Simulation summary

Calculations on VAg [P4/nmm] with HISS yield an average volume per atom of 15.3 A^3/atom.
With r²SCAN-L, we obtain for LaCuAl6 [P4/mmm] an average DOS within approximately ±0.2 eV of the Fermi level of 0.277 states/eV per atom.
With DFT-PBEsol, we obtain for Ti3Zn2Ga [P4/mmm] ((001) in-plane biaxial strain of -0.75%) (remark: without LO-TO splitting) a highest optical phonon frequency at Γ of 267 cm⁻¹.
Calculations on TaNb3C4 [Pm-3m] with SevenNet-0 (machine-learned potential) yield an average volume per atom of 11.4 A^3/atom.
Calculations on BeGeN2 [I-42d] with PET-OMat-S (machine-learned potential) (remark: without LO-TO splitting) yield a highest optical phonon frequency at Γ of 742 cm⁻¹.
With MACE-MPA-0 (machine-learned potential), we obtain for Ba4N2HI [R-3m] a formation energy per atom of -0.81 eV atom⁻¹.
Calculations on La3Au3SbAs2H3 [R3] with DFT-r2SCAN yield a calculated band gap of 0.63 eV.
With DD-RSH-CAM+SOC, we obtain for Sr4CdHgAs4 [Cm] (+0.5% biaxial strain in the (001) plane) a calculated band gap of 0.87 eV.
Calculations on CsZn4BiAs2 [P4/mmm] (+2% axial strain in the [001] direction) with DFT-r2SCAN yield an avg. transverse strain εT of -0.382 %.
Calculations on Pb6S5 [C2/m] ((001) in-plane biaxial strain of +1%) with DFT-PBEsol (remark: without LO-TO splitting) yield a highest optical phonon frequency at Γ of 227 cm⁻¹.
With HISS, we obtain for Ti2VSi2 [P4/mbm] (+1% axial strain in the [110] direction) a calculated band gap of 0.00 eV.
Calculations on Cs2AgTaSe4 [Fddd] (+2% axial strain in the [010] direction) with optPBE-vdW yield an energy difference ΔE with respect to the unstrained lattice of 0.649 meV/atom and a uniaxial tensile stress (negative in compression) of 0.305 GPa.